Simulation summary

Compound & Space group & System & Theory & Remark & Surface energy σ [J m⁻²] & experiment \\
\hline
YRh2Ge2 & I4/mmm & (100) surface, 4.1 Å film & r2SCAN meta-GGA & - & 1.66 & - \\
(110)-oriented NaCl-type CaTe surface & - & 15.6 Å film & DFT (PBEsol) & - & 0.69 & - \\
(11-20)-oriented Al2NP surface & P3m1, #156 & 10.5 Å film & BLYP & - & 0.12 & - \\
(110)-oriented CuScSe2 surface & I-42d, #122 & 8.0 Å film & DFT (PBEsol) & - & 0.25 & - \\
(11-20)-oriented In2AsSb surface & P3m1, #156 & 9.0 Å film & DFT (PBE) & - & 0.30 & - \\
(11-20)-oriented InGaPSb surface & P3m1, #156 & 6.3 Å film & DFT (PBEsol) & - & 0.55 & - \\
(110)-oriented TaRuNiAl surface & P4mm, #99 & 8.4 Å film & PET-OMat-S (machine-learned potential) & - & 1.89 & - \\
(11-20)-oriented MgZn2Te3 surface & P3m1, #156 & 6.5 Å film & DFT-LDA & doubtful: it includes the strain energy of another functional's geometry & 0.42 & - \\
FeAsS & P21/c & (100) surface, 5.2 Å film & DFT (PBE) & doubtful: it includes the strain energy of another functional's geometry & 1.09 & - \\
TaNb3 & Fm-3m & (110) surface, 11.7 Å film & DFT (PBEsol) & doubtful: it includes the strain energy of another functional's geometry & 2.40 & - \\
FeCo2 & P-3m1 & (0001) surface, 12.3 Å film & PET-OMat-S (machine-learned potential) & - & 2.12 & - \\
(110)-oriented RhPt surface & P4/mmm, #123 & 5.8 Å film & DFT (PBEsol) & - & 2.48 & - \\
CdPb & P-6m2 & (11-20) surface, 5.1 Å film & PW91 & - & 0.38 & - \\
(11-20)-oriented TaPbSe2 surface & P-6m2, #187 & 5.1 Å film & AM05 & doubtful: it includes the strain energy of another functional's geometry & 0.91 & - \\
(001)-oriented monoclinic ZrO2 surface & - & 5.2 Å film & SevenNet-0 (machine-learned potential) & - & 1.03 & ZrO2 (monoclinic, P21/c): mean surface energy 1.9 J/m² (surface enthalpy, derived from calorimetric data) \\
(001)-oriented Ni3GeSi2 surface & Pmmn, #59 & 14.3 Å film & DFT (PBE) & - & 1.28 & - \\
(11-20)-oriented Pb4C3Ge surface & P3m1, #156 & 5.9 Å film & DFT (PBE) & - & -0.50 & - \\
(10-11)-oriented NaIn2 surface & P6/mmm, #191 & 13.8 Å film & PBE+D3 & doubtful: it includes the strain energy of another functional's geometry & 0.54 & - \\
(001)-oriented B31 NiSi surface & - & 11.0 Å film & DFT (PBEsol) & - & 2.13 & - \\
LaSO & Cmce & (110) surface, 5.4 Å film & DFT-LDA & doubtful: it includes the strain energy of another functional's geometry & 1.18 & - \\
Zn4Se2TeS & I-42m & (100) surface, 11.4 Å film & WC & doubtful: it includes the strain energy of another functional's geometry & 0.93 & - \\
(010)-oriented Ti2SiGe surface & P-6m2, #187 & 5.2 Å film & DFT (PBEsol) & - & 1.81 & - \\
In4As3Sb & P3m1 & (11-20) surface, 8.9 Å film & PBE+D3(BJ) & doubtful: it includes the strain energy of another functional's geometry & 0.54 & - \\
(11-20)-oriented MgLa2TiO6 surface & R-3, #148 & 5.6 Å film & DFT (PBE) & doubtful: it includes the strain energy of another functional's geometry & 0.94 & - \\
(100)-oriented SiO2 surface & Pna21, #33 & 10.3 Å film & DFT (PBE) & - & 1.92 & SiO2 (amorphous): mean surface energy 0.259 J/m² (296 K, surface in air, HF solution calorimetry) \\
SnGeO4 & Pmn21 & (010) surface, 9.3 Å film & PET-OMat-S (machine-learned potential) & - & 0.97 & - \\
(001)-oriented SrPtIn2 surface & Cmcm, #63 & 7.9 Å film & WC & doubtful: it includes the strain energy of another functional's geometry & 1.10 & - \\
(110)-oriented GaAlP2 surface & I-42d, #122 & 5.8 Å film & DFT (PBE) & doubtful: it includes the strain energy of another functional's geometry & 0.90 & - \\
(10-10)-oriented hcp Ni surface & P63/mmc, #194 & 4.3 Å film & DFT (PBE) & - & 1.97 & Ni (Fm-3m): mean surface energy 1.82 J/m² \\
(0001)-oriented Pd3Zn surface & P63/mmc, #194 & 4.5 Å film & PET-OMAD-S (machine-learned potential) & - & 1.48 & - \\
(10-10)-oriented MgS surface & P63mc, #186 & 3.4 Å film & PET-OMat-S (machine-learned potential) & - & 0.40 & - \\
InGaMgO4 & R3m & (11-20) surface, 8.4 Å film & PET-OMat-S (machine-learned potential) & - & 1.11 & - \\